Simulation summary

Crystal	Space group	measured	Theory	Result
cubic ZnO	Pm-3n	ZnO (wurtzite, P63mc): thermal conductivity = 0.54 W/(cm K) (approximate value)	r²SCAN	lowest ω_opt(Γ) (< 0 if imaginary) 89.01 1/cm; mean κ_lat (T = 300 K) 17.52 W m⁻¹ K⁻¹; mean phonon thermal conductivity κ_ph at 300 K, excluding phonon-isotope scattering 18.32 W m⁻¹ K⁻¹
monoclinic Pt2Ge2TeS	P21	-	GGA-PBEsol	lowest ω_opt(Γ) (< 0 if imaginary) 89.40 1/cm